Computed values

Hf<sub>2</sub>Zr<sub>3</sub>N<sub>4</sub> (space group P-3m1, no. 164) / r2SCAN meta-GGA / mean atomic volume 13.2 Å³ per atom
Ra<sub>2</sub>ZrS<sub>4</sub> (space group I4/mmm, no. 139) / r2SCAN meta-GGA / mean atomic volume 29.2 Å³ per atom
Ba<sub>3</sub>Fe<sub>3</sub>Ge<sub>2</sub>TaO<sub>14</sub> (space group P321, no. 150) / HSE06 hybrid DFT / mean atomic volume 15.0 Å³ per atom
potassium erbium tungstate (KErW<sub>2</sub>O<sub>8</sub>) (space group C2/c, no. 15) / r2SCAN meta-GGA / mean atomic volume 12.9 Å³ per atom